Calculated properties

With hybrid DFT (HSE06), we obtain for RbTlCa2F6 in Fm-3m a calculated Eg (direct) of 6.79 eV, a calculated SOC-corrected band gap of 6.25 eV and a calculated minimum vertical band gap in the presence of SOC of 6.25 eV.

With DFT (r2SCAN), we obtain for ZnP in Pbca an effective mass of holes in the c direction of 0.27 m₀, an a-axis hole effective mass of 0.38 m₀ and an effective hole mass parallel to b of 0.88 m₀.